Relaxed structures from a DFT study of interstitial O near the interface of SiO2 on the polar faces of 4H-SiC (model 3)

They can include metastable forms and reference structures, such as a clean host or a free molecule. Learned potentials proposed many of the starting structures, and made any amorphous part.

A periodic cell (C91H8O63Si119), relaxed in HSE06:
281
Lattice="11.0972 0 0 -0.4268 11.089 0 -0.2774 0.1456 26.3739" pbc="T T T"
C 4.132 4.498 0.608
C 3.289 7.487 0.59
C 0.053 0.061 0.745
C 8.046 0.795 0.672
C 5.043 1.53 0.703
C 1.972 2.186 0.745
C 10.146 3.016 0.723
C 7.145 3.769 0.678
C 1.169 5.224 0.742
C 5.521 9.65 0.681
C 9.312 5.974 0.783
C 6.325 6.715 0.761
C 0.35 8.179 0.787
C 8.527 8.987 0.806
C 2.425 10.417 0.83
Si 3.727 2.754 1.238
Si 9.786 1.27 1.274
Si 6.75 2.032 1.311
Si 0.742 3.501 1.334
Si 8.865 4.247 1.31
Si 5.86 4.987 1.305
Si 2.879 5.744 1.266
Si 8.045 7.213 1.337
Si 5.025 7.945 1.303
Si 4.2 10.889 1.283
Si -0.089 6.462 1.36
Si 2.045 8.663 1.371
Si 10.245 9.453 1.401
Si 7.19 10.188 1.365
Si 1.64 0.549 1.62
C 9.745 1.281 3.196
C 6.742 2.027 3.198
C 3.737 2.765 3.163
C 0.765 3.5 3.224
C 8.878 4.24 3.201
C 5.878 4.987 3.196
C 2.899 5.733 3.175
C -0.078 6.465 3.24
C 8.037 7.228 3.216
C 5.023 7.945 3.198
C 7.181 10.168 3.235
C 4.183 10.893 3.196
C 2.057 8.671 3.256
C 10.195 9.436 3.274
C 1.63 0.548 3.41
Si 6.315 0.302 3.843
Si 8.456 2.515 3.829
Si 5.449 3.259 3.815
Si 2.473 4.004 3.823
Si 10.589 4.742 3.846
Si 7.61 5.486 3.813
Si 4.595 6.219 3.829
Si 6.739 8.437 3.84
Si 3.36 1.053 3.885
Si 0.326 1.797 3.903
Si 1.628 6.949 3.865
Si 9.748 7.706 3.862
Si 3.758 9.174 3.859
Si 0.786 9.89 3.939
Si 8.895 10.657 3.866
C 6.314 0.301 5.734
C 8.453 2.52 5.727
C 5.451 3.264 5.719
C 2.474 4 5.725
C 10.607 4.746 5.736
C 7.637 5.494 5.696
C 4.596 6.214 5.73
C 9.752 7.71 5.745
C 6.737 8.431 5.732
C 3.344 1.051 5.77
C 0.334 1.789 5.782
C 1.633 6.954 5.757
C 3.757 9.178 5.753
C 0.783 9.903 5.81
C 8.883 10.651 5.757
Si 6.736 2.03 6.341
Si 8.909 4.25 6.335
Si 5.926 5.002 6.275
Si 8.048 7.224 6.343
Si 1.623 0.552 6.399
Si 9.725 1.287 6.378
Si 3.744 2.782 6.371
Si 0.775 3.513 6.383
Si 2.892 5.711 6.377
Si -0.076 6.475 6.374
Si 5.028 7.937 6.365
Si 2.061 8.67 6.409
Si 10.165 9.425 6.403
Si 7.169 10.154 6.362
Si 4.185 10.9 6.382
C 6.264 5.107 8.093
C 6.725 2.041 8.219
C 8.994 4.247 8.209
C 8.109 7.287 8.217
C 5.022 7.919 8.249
C 7.162 10.148 8.247
C 1.597 0.527 8.291
C 9.721 1.278 8.252
C 3.674 2.73 8.253
C 0.783 3.5 8.277
C 2.798 5.719 8.268
C -0.096 6.498 8.262
C 2.057 8.666 8.298
C 10.174 9.44 8.291
C 4.17 10.903 8.263
Si 7.323 3.742 8.789
Si 6.442 6.819 8.822
Si 10.989 0.055 8.928
Si 8.005 0.788 8.851
Si 4.997 1.556 8.883
Si 2.004 2.224 8.927
Si 10.188 2.989 8.871
Si 1.112 5.252 8.918
Si 9.317 6.002 8.866
Si 3.311 7.41 8.936
Si 0.341 8.206 8.943
Si 8.484 8.959 8.911
Si 5.445 9.659 8.877
Si 2.464 10.393 8.918
O 5.269 4.852 9.042
Si 3.748 4.372 9.074
C 7.155 3.756 10.646
C 7.981 0.768 10.718
C 10.128 2.986 10.745
C 9.293 5.989 10.747
C 6.311 6.721 10.695
C 4.961 1.544 10.762
C 1.996 2.253 10.837
C 1.114 5.243 10.821
C 3.275 7.408 10.844
C 8.442 8.908 10.819
C 5.423 9.648 10.758
C 2.437 10.397 10.811
C 10.53 11.144 10.837
C 3.947 4.433 10.927
C 0.32 8.209 10.862
Si 5.779 4.967 11.171
Si 6.702 2.031 11.254
Si 8.857 4.25 11.291
Si 1.573 0.535 11.447
Si 9.642 1.29 11.418
Si 0.705 3.506 11.419
Si 7.996 7.157 11.416
Si 5.01 7.906 11.368
Si 7.137 10.138 11.37
Si 4.153 10.889 11.387
Si 3.688 2.73 11.542
Si -0.129 6.485 11.466
Si 2.033 8.688 11.495
Si 10.127 9.433 11.512
Si 2.78 5.704 11.553
C 5.815 4.981 13.029
C 6.691 2.002 13.061
C 8.886 4.261 13.11
C 5.008 7.876 13.242
C 7.117 10.112 13.242
C 1.578 0.581 13.328
C 9.581 1.305 13.34
C 0.682 3.518 13.298
C 7.997 7.107 13.334
C 4.169 10.88 13.271
C -0.096 6.496 13.382
C 2.058 8.722 13.432
C 3.759 2.759 13.494
C 2.816 5.687 13.491
C 10.127 9.459 13.468
Si 6.305 0.34 13.751
Si 0.208 1.793 13.837
Si 8.25 2.666 13.833
Si 5.618 3.311 13.843
Si 7.489 5.266 13.815
Si 4.617 6.128 13.833
Si 6.717 8.353 13.816
Si 3.334 1.004 13.941
Si 10.484 4.767 13.884
Si 3.839 9.154 13.95
Si 9.675 7.684 14.004
Si 8.751 10.664 13.982
Si 2.354 3.907 14.067
Si 1.607 7.01 14.063
Si 0.775 9.988 14.07
C 7.119 3.752 15.053
O 6.438 0.569 15.365
O 0.05 1.853 15.447
O 4.887 5.922 15.44
O 6.701 8.261 15.44
O 10.196 4.843 15.518
H 9.643 7.657 15.485
O 3.39 0.8 15.557
O 4.216 9.121 15.579
O 8.437 10.678 15.614
O 2.003 3.617 15.691
O 1.683 7.233 15.698
O 0.965 10.232 15.717
H 7.111 3.766 16.137
Si 7.091 11.104 16.43
Si 0.962 2.628 16.522
Si 5.546 8.736 16.466
Si 2.349 0.146 16.602
Si 4.715 6.039 17.033
Si 10.498 4.879 17.103
Si 1.84 6.755 17.235
O 6.279 9.95 17.25
O 1.652 1.427 17.336
O 7.894 1.192 17.45
O 3.175 5.893 17.427
O -0.056 3.407 17.506
O 0.603 5.823 17.529
O 5.227 7.517 17.476
O 5.486 4.846 17.78
O 2.674 10.517 17.822
O 9.319 5.509 18.022
O 1.818 7.826 18.445
Si 7.596 1.657 18.944
O 7.027 3.166 18.99
Si 5.718 4.093 19.187
Si 9.618 6.275 19.445
O 10.504 7.648 19.44
Si 2.566 10.527 19.435
O 4.463 3.168 19.625
O 6.528 0.674 19.676
Si 0.906 8.209 19.739
O 8.991 1.591 19.764
O 3.827 9.621 19.917
O 1.153 9.817 19.86
O 8.168 6.693 19.998
O 3.057 0.936 20.065
O 5.987 5.213 20.317
O 10.399 5.178 20.362
O 5.865 7.861 20.507
Si 3.846 2.176 20.757
Si 6.767 6.55 20.773
Si 4.773 8.934 21.033
O 1.351 7.617 21.191
Si 6.281 0.596 21.285
Si 9.057 1.671 21.37
O 5.029 1.536 21.66
O 5.586 10.156 21.738
O 2.931 3.051 21.755
O 9.438 3.161 21.807
Si 10.357 4.48 21.816
O 10.126 0.641 21.995
O 7.607 1.229 21.965
O 3.809 8.137 22.044
O 2.801 5.701 22.099
O 7.11 6.373 22.349
Si 2.473 7.276 22.307
O 0.703 4.145 22.43
Si 2.302 4.255 22.622
O 9.632 5.519 22.794
O 8.779 9.63 23.267
Si 8.246 5.99 23.42
Si 9.517 11.06 23.445
O 2.037 7.594 23.872
O -0.111 11.054 24.115
O 2.709 4.192 24.206
O 8.671 7.273 24.284
Si 8.084 8.74 24.423
O 9.033 0.82 24.462
O 7.735 4.934 24.5
O 6.478 8.638 24.531
O 5.271 4.1 24.621
O 7.17 2.439 24.668
O 3.986 9.103 24.694
O 5.963 11.115 24.681
O 4.093 6.396 24.765
Si 3.92 4.815 25.111
Si 3.192 7.726 25.056
Si 7.604 0.997 25.194
Si 6.757 3.876 25.201
Si 5.403 9.68 25.201
Si 0.839 0.406 25.567
O 1.384 1.974 25.719
O 8.571 9.417 25.798
O 1.759 10.563 25.796
H 4.772 1.658 25.979
H 9.907 3.18 26
H 0.842 5.361 26.018
H 6.061 6.86 26.04
H 9.067 6.139 26.068
H 0.074 8.339 26.064

A periodic cell (C91H8O63Si119), relaxed in HSE06:
281
Lattice="11.0972 0 0 -0.4268 11.089 0 -0.2774 0.1456 26.3739" pbc="T T T"
C 4.128 4.499 0.607
C 3.287 7.489 0.589
C 0.052 0.059 0.743
C 8.045 0.795 0.672
C 5.042 1.531 0.705
C 1.969 2.187 0.744
C 10.142 3.02 0.723
C 7.142 3.77 0.678
C 1.166 5.229 0.742
C 5.52 9.651 0.681
C 9.308 5.979 0.783
C 6.322 6.715 0.764
C 0.347 8.181 0.788
C 8.524 8.986 0.814
C 2.425 10.417 0.827
Si 3.725 2.755 1.238
Si 9.787 1.27 1.268
Si 6.75 2.033 1.313
Si 0.74 3.504 1.331
Si 8.861 4.254 1.309
Si 5.856 4.987 1.304
Si 2.877 5.746 1.266
Si 8.04 7.212 1.347
Si 5.022 7.947 1.303
Si 4.199 10.889 1.282
Si -0.093 6.466 1.362
Si 2.042 8.665 1.372
Si 10.242 9.453 1.405
Si 7.188 10.189 1.367
Si 1.639 0.548 1.617
C 9.751 1.28 3.187
C 6.745 2.029 3.203
C 3.735 2.764 3.163
C 0.764 3.505 3.22
C 8.872 4.25 3.199
C 5.869 4.985 3.193
C 2.898 5.736 3.175
C -0.083 6.47 3.242
C 8.028 7.223 3.229
C 5.021 7.948 3.198
C 7.178 10.169 3.239
C 4.181 10.892 3.195
C 2.053 8.672 3.258
C 10.19 9.432 3.281
C 1.63 0.545 3.405
Si 6.311 0.302 3.845
Si 8.472 2.521 3.813
Si 5.446 3.26 3.816
Si 2.474 4.008 3.823
Si 10.585 4.747 3.843
Si 7.589 5.481 3.829
Si 4.596 6.222 3.83
Si 6.734 8.438 3.846
Si 3.358 1.051 3.88
Si 0.333 1.8 3.893
Si 1.625 6.95 3.865
Si 9.738 7.702 3.874
Si 3.755 9.174 3.86
Si 0.781 9.89 3.942
Si 8.893 10.66 3.866
C 6.307 0.303 5.743
C 8.495 2.531 5.699
C 5.451 3.255 5.721
C 2.482 4.005 5.726
C 10.602 4.755 5.73
C 7.591 5.48 5.723
C 4.601 6.223 5.725
C 6.731 8.436 5.737
C 3.339 1.045 5.765
C 0.354 1.796 5.768
C 1.629 6.954 5.755
C 9.732 7.7 5.763
C 3.75 9.18 5.754
C 0.772 9.903 5.815
C 8.883 10.656 5.758
Si 6.783 2.042 6.277
Si 8.902 4.268 6.332
Si 5.877 4.987 6.342
Si 1.627 0.553 6.403
Si 9.757 1.291 6.363
Si 3.745 2.765 6.37
Si 0.775 3.525 6.37
Si 2.904 5.723 6.373
Si -0.076 6.475 6.38
Si 8.017 7.207 6.36
Si 5.024 7.944 6.37
Si 2.051 8.668 6.405
Si 10.153 9.419 6.409
Si 7.166 10.158 6.364
Si 4.17 10.901 6.387
C 7.126 2.138 8.093
C 9.843 1.278 8.231
C 8.964 4.33 8.205
C 5.871 4.975 8.223
C 8.016 7.212 8.242
C 7.159 10.164 8.247
C 1.627 0.54 8.302
C 3.651 2.768 8.251
C 0.754 3.537 8.258
C 2.9 5.716 8.264
C -0.065 6.494 8.268
C 5.014 7.946 8.258
C 2.023 8.646 8.293
C 10.147 9.417 8.298
C 4.095 10.844 8.267
Si 8.178 0.772 8.818
Si 7.286 3.863 8.789
Si 1.97 2.296 8.925
Si 10.163 3.025 8.861
Si 4.154 4.463 8.899
Si 1.189 5.249 8.911
Si 9.336 6.021 8.871
Si 6.305 6.717 8.86
Si 3.31 7.43 8.924
Si 0.327 8.19 8.945
Si 8.437 8.922 8.913
Si 5.436 9.679 8.897
Si 2.419 10.342 8.926
Si -0.493 11.132 8.929
O 6.132 1.848 9.032
Si 4.595 1.417 9.054
C 7.149 3.76 10.646
C 7.994 0.771 10.682
C 10.119 2.997 10.736
C 6.295 6.713 10.733
C 1.977 2.291 10.834
C 4.116 4.464 10.789
C 1.156 5.24 10.809
C 9.302 5.985 10.752
C 3.278 7.423 10.833
C 8.431 8.902 10.821
C 5.408 9.659 10.778
C 2.401 10.368 10.822
C 10.532 11.147 10.834
C 4.785 1.477 10.9
C 0.308 8.197 10.862
Si 6.621 1.996 11.143
Si 8.85 4.245 11.291
Si 5.855 4.973 11.279
Si 1.569 0.55 11.445
Si 9.636 1.295 11.409
Si 0.692 3.521 11.414
Si 8.002 7.155 11.424
Si 5.002 7.915 11.388
Si 7.134 10.148 11.362
Si 3.665 2.782 11.539
Si 2.851 5.693 11.479
Si -0.112 6.472 11.461
Si 2.013 8.671 11.504
Si 10.123 9.433 11.508
Si 4.093 10.84 11.463
C 6.67 1.991 12.996
C 8.879 4.254 13.11
C 5.827 4.981 13.092
C 7.115 10.114 13.235
C 1.575 0.588 13.326
C 9.578 1.301 13.327
C 0.672 3.523 13.295
C 7.999 7.101 13.346
C 5.002 7.875 13.26
C 4.151 10.854 13.326
C 2.836 5.673 13.442
C -0.092 6.486 13.376
C 2.05 8.711 13.439
C 3.744 2.79 13.49
C 10.126 9.459 13.465
Si 6.299 0.342 13.738
Si 0.2 1.797 13.832
Si 8.232 2.643 13.792
Si 5.619 3.286 13.842
Si 6.717 8.354 13.821
Si 3.325 1.02 13.94
Si 10.476 4.763 13.884
Si 7.503 5.252 13.855
Si 4.612 6.13 13.851
Si 1.615 6.989 14.041
Si 9.683 7.682 14.001
Si 3.826 9.138 13.988
Si 8.749 10.663 13.975
Si 2.345 3.917 14.066
Si 0.775 9.989 14.067
C 7.126 3.698 15.052
O 6.449 0.588 15.35
O 0.042 1.858 15.441
O 6.699 8.266 15.445
O 10.18 4.854 15.515
O 4.855 5.929 15.46
H 9.664 7.656 15.482
O 3.374 0.852 15.562
O 4.2 9.094 15.616
O 8.437 10.679 15.609
O 1.98 3.64 15.691
O 1.718 7.18 15.68
O 0.977 10.242 15.713
H 7.129 3.664 16.136
Si 7.09 11.111 16.421
Si 0.946 2.639 16.52
Si 5.549 8.731 16.481
Si 2.345 0.17 16.602
Si 10.488 4.89 17.101
Si 4.717 6.038 17.056
Si 1.846 6.745 17.233
O 6.276 9.962 17.244
O 1.633 1.44 17.34
O 7.893 1.196 17.446
O -0.078 3.414 17.501
O 0.602 5.824 17.526
O 3.183 5.896 17.474
O 5.252 7.509 17.496
O 5.496 4.838 17.78
O 2.678 10.542 17.819
O 9.313 5.527 18.019
O 1.806 7.843 18.42
Si 7.601 1.654 18.943
O 7.038 3.166 18.999
Si 5.727 4.091 19.19
Si 9.617 6.287 19.445
O 10.504 7.658 19.437
Si 2.57 10.537 19.431
O 4.471 3.169 19.627
O 6.529 0.675 19.675
Si 0.908 8.217 19.727
O 8.997 1.578 19.76
O 3.829 9.625 19.91
O 1.157 9.825 19.853
O 8.169 6.704 20.004
O 3.059 0.942 20.07
O 5.992 5.216 20.316
O 10.398 5.186 20.357
O 5.864 7.865 20.506
Si 3.85 2.181 20.761
Si 6.767 6.555 20.775
Si 4.772 8.939 21.029
O 1.359 7.62 21.175
Si 6.284 0.599 21.285
Si 9.063 1.667 21.365
O 5.033 1.54 21.663
O 5.586 10.159 21.736
O 2.934 3.057 21.756
O 9.446 3.159 21.794
Si 10.357 4.483 21.808
O 10.127 0.638 21.996
O 7.611 1.231 21.962
O 3.808 8.145 22.041
O 2.804 5.707 22.096
Si 2.473 7.281 22.3
O 0.704 4.152 22.423
O 7.106 6.376 22.351
Si 2.303 4.261 22.62
O 9.626 5.515 22.789
O 8.776 9.629 23.271
Si 8.243 5.989 23.419
Si 9.515 11.059 23.446
O 2.036 7.599 23.865
O -0.112 11.05 24.114
O 2.706 4.197 24.204
O 8.672 7.272 24.283
Si 8.082 8.737 24.427
O 9.032 0.821 24.464
O 7.733 4.933 24.5
O 6.477 8.635 24.532
O 5.268 4.102 24.621
O 7.166 2.438 24.668
O 3.985 9.105 24.693
O 5.964 11.114 24.68
O 4.091 6.398 24.765
Si 3.917 4.817 25.11
Si 3.189 7.728 25.053
Si 7.602 0.997 25.194
Si 6.753 3.876 25.201
Si 5.402 9.68 25.201
Si 0.839 0.402 25.565
O 1.383 1.971 25.718
O 8.567 9.411 25.804
O 1.76 10.559 25.794
H 4.772 1.661 25.981
H 9.901 3.187 26
H 0.838 5.369 26.018
H 6.062 6.862 26.044
H 9.061 6.152 26.068
H 0.071 8.342 26.066

A periodic cell (C91H8O63Si119, charge -1, net moment 1 μB), relaxed in HSE06:
281
Lattice="11.0972 0 0 -0.4268 11.089 0 -0.2774 0.1456 26.3739" pbc="T T T"
C 4.13 4.497 0.608
C 3.287 7.487 0.591
C 0.049 0.059 0.744
C 8.043 0.793 0.674
C 5.04 1.529 0.704
C 1.969 2.186 0.744
C 10.143 3.016 0.726
C 7.144 3.767 0.678
C 1.166 5.223 0.741
C 5.519 9.648 0.682
C 9.308 5.973 0.783
C 6.323 6.714 0.76
C 0.347 8.179 0.787
C 8.526 8.986 0.811
C 2.423 10.416 0.827
Si 3.724 2.753 1.244
Si 9.784 1.269 1.281
Si 6.747 2.031 1.317
Si 0.74 3.5 1.339
Si 8.863 4.246 1.318
Si 5.859 4.986 1.308
Si 2.875 5.742 1.272
Si 8.042 7.211 1.345
Si 5.024 7.944 1.309
Si 4.197 10.888 1.288
Si -0.092 6.461 1.362
Si 2.042 8.664 1.376
Si 10.244 9.452 1.409
Si 7.188 10.186 1.372
Si 1.638 0.548 1.62
C 9.743 1.28 3.197
C 6.741 2.026 3.198
C 3.734 2.764 3.161
C 0.762 3.5 3.224
C 8.874 4.24 3.204
C 5.875 4.985 3.192
C 2.897 5.733 3.173
C -0.082 6.465 3.237
C 8.034 7.226 3.22
C 5.022 7.944 3.198
C 7.179 10.167 3.238
C 4.181 10.891 3.196
C 2.055 8.671 3.256
C 10.193 9.434 3.278
C 1.627 0.546 3.405
Si 8.454 2.515 3.837
Si 5.447 3.259 3.82
Si 2.472 4.004 3.832
Si 7.604 5.484 3.824
Si 4.593 6.218 3.833
Si 6.737 8.436 3.848
Si 6.312 0.302 3.85
Si 3.356 1.051 3.889
Si 0.326 1.795 3.907
Si 10.586 4.743 3.853
Si 1.623 6.949 3.87
Si 9.747 7.704 3.872
Si 3.756 9.173 3.866
Si 0.784 9.891 3.948
Si 8.894 10.657 3.874
C 6.313 0.3 5.737
C 8.453 2.519 5.73
C 5.454 3.264 5.711
C 2.475 4.001 5.726
C 10.602 4.75 5.734
C 7.627 5.491 5.707
C 4.599 6.215 5.722
C 1.626 6.956 5.75
C 6.736 8.431 5.735
C 3.34 1.047 5.764
C 0.335 1.785 5.778
C 9.749 7.708 5.751
C 3.756 9.177 5.755
C 0.782 9.905 5.814
C 8.883 10.651 5.76
Si 6.733 2.031 6.348
Si 8.906 4.25 6.344
Si 5.91 4.997 6.292
Si 1.626 0.556 6.412
Si 9.728 1.289 6.384
Si 3.751 2.776 6.379
Si 0.769 3.512 6.385
Si 2.894 5.722 6.384
Si -0.074 6.472 6.387
Si 8.045 7.221 6.353
Si 5.024 7.933 6.372
Si 2.059 8.667 6.417
Si 10.166 9.423 6.41
Si 7.168 10.153 6.368
Si 4.182 10.902 6.389
C 6.218 5.093 8.116
C 6.734 2.037 8.224
C 3.702 2.714 8.232
C 8.977 4.251 8.216
C 2.811 5.753 8.243
C 8.103 7.277 8.225
C 1.603 0.547 8.301
C 9.722 1.274 8.255
C 0.761 3.496 8.255
C -0.084 6.488 8.273
C 5.029 7.922 8.253
C 2.055 8.677 8.303
C 10.175 9.439 8.296
C 7.163 10.148 8.251
C 4.173 10.896 8.268
Si 7.306 3.745 8.796
Si 6.43 6.806 8.829
Si 11.001 0.06 8.928
Si 8.01 0.787 8.853
Si 4.999 1.556 8.87
Si 2.025 2.284 8.931
Si 10.184 2.992 8.859
Si 1.16 5.218 8.922
Si 9.327 5.999 8.868
Si 3.312 7.413 8.921
Si 0.345 8.199 8.941
Si 8.484 8.954 8.911
Si 5.446 9.656 8.878
Si 2.46 10.404 8.918
Si 3.663 4.351 9.109
O 5.225 4.845 9.075
C 7.986 0.768 10.721
C 10.133 2.988 10.742
C 7.158 3.756 10.654
C 6.314 6.721 10.704
C 4.966 1.542 10.76
C 2.002 2.252 10.845
C 1.12 5.246 10.829
C 9.297 5.989 10.752
C 3.279 7.411 10.842
C 8.446 8.907 10.822
C 5.428 9.648 10.761
C 2.442 10.399 10.816
C 10.535 11.145 10.84
C 0.324 8.21 10.864
C 3.967 4.438 10.968
Si 5.777 4.965 11.172
Si 6.703 2.032 11.253
Si 8.862 4.249 11.289
Si 1.579 0.538 11.447
Si 9.649 1.293 11.412
Si 0.717 3.509 11.412
Si 7.999 7.155 11.415
Si 5.011 7.906 11.366
Si 7.141 10.138 11.369
Si 4.157 10.892 11.384
Si 3.695 2.735 11.544
Si -0.123 6.484 11.464
Si 2.039 8.688 11.491
Si 10.133 9.434 11.507
Si 2.789 5.703 11.556
C 5.832 4.987 13.042
C 6.697 2.003 13.064
C 8.894 4.262 13.113
C 5.013 7.877 13.245
C 7.122 10.114 13.244
C 1.584 0.58 13.335
C 9.588 1.307 13.34
C 0.689 3.519 13.301
C 8.004 7.109 13.338
C 4.174 10.881 13.274
C -0.091 6.5 13.388
C 2.062 8.723 13.437
C 3.768 2.757 13.507
C 2.822 5.691 13.504
C 10.132 9.461 13.47
Si 6.309 0.342 13.748
Si 0.215 1.794 13.835
Si 8.258 2.666 13.831
Si 5.627 3.314 13.846
Si 7.5 5.267 13.821
Si 4.625 6.129 13.834
Si 6.723 8.354 13.814
Si 3.34 1.005 13.943
Si 10.493 4.769 13.88
Si 3.843 9.155 13.948
Si 9.68 7.686 14.004
Si 8.758 10.666 13.978
Si 2.362 3.909 14.067
Si 1.611 7.01 14.065
Si 0.779 9.988 14.068
C 7.133 3.749 15.059
O 6.439 0.567 15.367
O 0.054 1.852 15.449
O 4.891 5.931 15.448
O 6.707 8.265 15.442
O 10.211 4.847 15.521
H 9.645 7.663 15.487
O 3.395 0.794 15.563
O 4.219 9.12 15.584
O 8.442 10.682 15.616
O 2.008 3.619 15.698
O 1.676 7.234 15.707
O 0.963 10.229 15.723
H 7.126 3.757 16.144
Si 7.094 11.103 16.425
Si 0.967 2.627 16.519
Si 5.551 8.739 16.464
Si 2.347 0.145 16.6
Si 4.719 6.047 17.035
Si 10.509 4.878 17.102
Si 1.841 6.756 17.238
O 1.654 1.426 17.34
O 6.285 9.951 17.253
O 3.18 5.902 17.441
O 7.894 1.19 17.453
O -0.05 3.406 17.51
O 5.236 7.523 17.483
O 0.61 5.82 17.551
O 5.486 4.852 17.787
O 2.669 10.515 17.826
O 9.324 5.506 18.022
O 1.817 7.829 18.451
Si 7.594 1.656 18.943
O 7.025 3.166 18.996
Si 5.716 4.094 19.188
Si 9.62 6.27 19.443
O 10.502 7.646 19.449
Si 2.563 10.526 19.435
O 4.463 3.167 19.627
O 6.525 0.675 19.678
Si 0.906 8.207 19.744
O 8.987 1.591 19.769
O 3.826 9.622 19.921
O 1.152 9.816 19.87
O 8.168 6.685 19.998
O 3.053 0.935 20.069
O 5.985 5.209 20.323
O 10.399 5.173 20.364
O 5.867 7.86 20.51
Si 3.843 2.175 20.758
Si 6.768 6.546 20.775
Si 4.773 8.932 21.033
O 1.35 7.615 21.196
Si 6.279 0.596 21.287
Si 9.054 1.67 21.374
O 5.024 1.534 21.663
O 5.587 10.155 21.737
O 2.928 3.051 21.755
O 9.44 3.159 21.811
Si 10.357 4.479 21.818
O 10.119 0.636 21.996
O 7.602 1.232 21.966
O 3.809 8.134 22.043
O 2.801 5.7 22.099
O 7.111 6.37 22.35
Si 2.473 7.275 22.312
O 0.703 4.146 22.433
Si 2.304 4.255 22.627
O 9.632 5.522 22.791
O 8.775 9.627 23.269
Si 8.245 5.986 23.424
Si 9.512 11.058 23.451
O 2.035 7.596 23.873
O -0.115 11.055 24.115
O 2.713 4.189 24.206
O 8.666 7.271 24.284
Si 8.078 8.738 24.427
O 9.024 0.822 24.459
O 7.74 4.921 24.494
O 6.473 8.635 24.527
O 5.273 4.108 24.618
O 7.158 2.433 24.668
O 3.985 9.1 24.692
O 5.962 11.11 24.68
O 4.087 6.395 24.761
Si 3.921 4.815 25.118
Si 3.189 7.726 25.064
Si 7.598 0.995 25.201
Si 6.755 3.873 25.206
Si 5.4 9.677 25.207
Si 0.835 0.405 25.571
O 1.379 1.973 25.715
O 8.564 9.416 25.799
O 1.757 10.562 25.792
H 4.77 1.657 25.98
H 9.903 3.179 26.003
H 0.839 5.359 26.017
H 6.06 6.86 26.04
H 9.061 6.136 26.069
H 0.072 8.342 26.065
